Simulation summary

With DFT-PBEsol, we obtain for Ag7Pt (space group Fm-3m) a ΔHf of -0.01 eV per atom.
Calculations on Sc6TeSe4 (space group C2/m) with DFT-PBEsol yield a ΔHf of -1.40 eV per atom.
Calculations on InBiSb2Te6 (space group C2) (C2 chemical order, 54% hetero-pairs) with TM (remark: doubtful: it includes the strain energy of another functional's geometry) yield a ΔHf of -0.08 eV per atom.
With PET-OMat-S (machine-learned potential), we obtain for CoNiCaC2 (space group I-4m2) a ΔHf of 0.05 eV per atom.
With vdW-DF-C09, we obtain for Pb7Se3Te4 (space group R-3m) (R-3m chemical order, 43% hetero-pairs) (remark: doubtful: it includes the strain energy of another functional's geometry) a ΔHf of -0.49 eV per atom.
With DFT (LDA), we obtain for Ag2SrGeSi (space group I4mm) (remark: doubtful: it includes the strain energy of another functional's geometry) a ΔHf of -0.38 eV per atom.
Calculations on BiHf2N (space group R3m) with PET-OMAD-S (machine-learned potential) yield a ΔHf of -0.95 eV per atom.
With rev-vdW-DF2, we obtain for Zn3SiO2F6 (space group P-3m1) a ΔHf of -2.43 eV per atom.
With PET-OMat-S (machine-learned potential), we obtain for In2N (space group P63mc) a ΔHf of 0.29 eV per atom.
With RPA@r2SCAN, we obtain for RuMoTi2N4 (space group P-6m2) a ΔHf of -0.66 eV per atom.
With WC, we obtain for TlInMnSnI6 (space group R3) (remark: doubtful: it includes the strain energy of another functional's geometry) a ΔHf of -0.58 eV per atom.
Calculations on ScTi2Mn3 (space group P4/mmm) with DFT-PBEsol yield a ΔHf of -0.13 eV per atom.
Calculations on InPd2Zr2P (space group I-42d) with mBEEF yield a ΔHf of -0.83 eV per atom.
With SOGGA11, we obtain for B2NP (space group Pmn21) a ΔHf of -0.31 eV per atom.
Calculations on IrPtBaSi2 (space group I-4m2) with DFT (LDA) (remark: doubtful: it includes the strain energy of another functional's geometry) yield a ΔHf of -0.76 eV per atom.
Calculations on PbGa3Zn6Sr3Ge2 (space group Fmm2) with DFT-PBEsol yield a ΔHf of -0.37 eV per atom.
With DFT (LDA), we obtain for Ga3AlP3As (space group Pmm2) (remark: doubtful: it includes the strain energy of another functional's geometry) a ΔHf of -0.42 eV per atom.
With DFT-r2SCAN, we obtain for Mo3VB4 (space group Cmc21) (Cmc21 chemical order, 40% hetero-pairs) a ΔHf of -0.60 eV per atom.
Calculations on CoNb4Zr (space group P4/mmm) with DFT-r2SCAN yield a ΔHf of 0.12 eV per atom.
With DFT (LDA), we obtain for Ir5CuAl4 (space group P4/mmm) (remark: doubtful: it includes the strain energy of another functional's geometry) a ΔHf of -0.77 eV per atom.
With r2SCAN+rVV10, we obtain for InVHf2 (space group P4/mmm) a ΔHf of -0.13 eV per atom.
With MACE-MPA-0+D3(BJ) (machine-learned potential), we obtain for In3Se2S (space group P3m1) a ΔHf of -0.53 eV per atom.
Calculations on Ga2Hf2Fe (space group P4/mbm) with optB88-vdW (remark: doubtful: it includes the strain energy of another functional's geometry) yield a ΔHf of -0.36 eV per atom.
With DFT (LDA), we obtain for CoTiGe (space group P-62m) a ΔHf of -0.70 eV per atom.
Calculations on SnCd4Te5 (space group Imm2) with DFT-PBEsol yield a ΔHf of -0.27 eV per atom.
Calculations on C14H14N4O6 (space group P-1) with r2SCAN+D3(BJ)-ATM yield a ΔHf of -0.42 eV per atom.
Calculations on Ga2Zn3Se6 (space group R3) with DFT-PBEsol yield a ΔHf of -0.61 eV per atom.
With DFT-PBEsol, we obtain for Ti2Al2O7 (space group C2/m) a ΔHf of -2.98 eV per atom.
Calculations on W2Ca3N6 (space group I4/mmm) with PET-OMat-S (machine-learned potential) yield a ΔHf of -0.98 eV per atom.
With vdW-DF-cx, we obtain for Hf5S6Te4 (space group P3m1) (remark: doubtful: it includes the strain energy of another functional's geometry) a ΔHf of -1.41 eV per atom.
Calculations on W3NP (space group I4/mcm) with mBEEF (remark: doubtful: it includes the strain energy of another functional's geometry) yield a ΔHf of 0.12 eV per atom.
With DFT-PBEsol, we obtain for AgAuEu (space group C2/m) a ΔHf of -0.55 eV per atom.